| formula | space group | system | theory | electron affinity [eV] |
|---|---|---|---|---|
| monoclinic GaBaLiP₂(100) | C2/m, No. 12 | 16.2 Å film | HSE12 | 2.4 |